Computed values

## Zn2In3Sn2N7 [P3]
r2SCAN+rVV10 results
mass density: 6.72 g/cm³
energy relative to competing phases: 60 meV atom⁻¹
E$_{coh}$ per atom: 3.79 eV/atom

## Na6CrO4(O2)2 [P21/m]
HSE06 results
calculated smallest direct gap: 1.66 eV
mass density: 2.45 g/cm³
energy relative to competing phases: 43 meV atom⁻¹

## Ca8Ga12O25(O2) [Cmm2], (311) surface
r2SCAN results
remark: may be polar
γ$_{surf}$: 1.4 J/m^2

## (110)-oriented CuNbO$_3$ surface [C2/m]
r2SCAN+U results
γ$_{surf}$: 0.6 J/m^2

## (110)-oriented Y$_3$Ru$_2$In surface [Cmcm]
RPBE results
remark: on (110), next to Ru and Y
ΔE‡(N$_2$* dissociation, RPBE): 0.60 eV
RPBE dissociative adsorption energy of N$_2$ (adjacent fragments): -1.31 eV

## AsS$_3$ [P4$_1$32]
r2SCAN+rVV10 results
mass density: 1.87 g/cm³
energy relative to competing phases: 102 meV atom⁻¹
E$_{coh}$ per atom: 3.08 eV/atom

## ($\bar{2}$11)-oriented TlGa$_9$(OH)$_{10}$F$_{20}$ surface [P$\bar{1}$]
r2SCAN results
remark: may be polar
γ$_{surf}$: 1.2 J/m^2

## (001)-oriented CrSCl surface [Pmmn]
r2SCAN+rVV10 results
ionisation energy: 6.8 eV